Simulation summary

[r²SCAN+rVV10] Ge(111), with one H on each top Ge atom, etch step (*Ge)GeF3 + HF(g) + HF(g) → *GeH + GeF4(g) + HF(g) (HF breaking the last Ge-Ge back bond, with a second HF as the proton's relay; once the site has reacted with 2 HF), 1.25 nm² cell (remark: other bonds change too): ZPE correction to Ea (adsorbed state → TS) = -0.18 eV, zero-point vibrational energy (ZPVE) contribution to the transition state energy relative to isolated reactants = -0.03 eV
[r²SCAN+rVV10] (101) face of α-cristobalite (SiO2) bearing 4.9 single silanols (≡Si–OH) per square nanometre, reaction O-SiCl3* + H2 → O-SiHCl2* + HCl (co-reactant's ligand exchange; following O-H* + SiCl4 → O-SiCl3* + HCl; the grafted Si is bonded to one O of the surface), in-plane supercell area of 1.63 nm²: ΔZPE (adsorbed reactants → transition state) = 0.07 eV, ZPE contribution to the barrier height measured from the separated reactants = 0.11 eV, change in zero-point energy upon adsorption, before any reaction = 0.04 eV, zero-point vibrational energy (ZPVE) correction to the energy of reaction, from separated reactants to separated products = 0.10 eV
[r²SCAN+rVV10] bare Si(111), with adatoms and rest atoms (2×2), etch step PF3(g) → F (on 1 Si) + PF2 (on 1 Si), with the surface's Si-Si and Si-Si parted, and Si-Si formed (PF3 breaking its P-F bond), 1.54 nm² cell: ΔZPE of activation from the adsorbed state = -0.02 eV, ZPE correction to ETS (referenced to separated reactants) = -0.01 eV, ZPE correction to E_ads before reaction = 0.01 eV, reaction ZPE change, ΔZPE_rxn (product minus separated reactants) = 0.02 eV
[r²SCAN+rVV10] (0001)-oriented beta-Si3N4 with surface concentrations of 6.0 NH2/nm2 and 6.0 NH/nm2, reaction N-H* + AlH3(NEtMe2) → N-AlH2(NEtMe2)* + H2 (first ligand exchange), in-plane supercell area of 1.50 nm²: ΔZPE (adsorbed reactants → transition state) = -0.16 eV, ZPE contribution to the barrier height measured from the separated reactants = -0.08 eV, change in zero-point energy upon adsorption, before any reaction = 0.08 eV, zero-point vibrational energy (ZPVE) correction to the energy of reaction, from separated reactants to separated products = -0.18 eV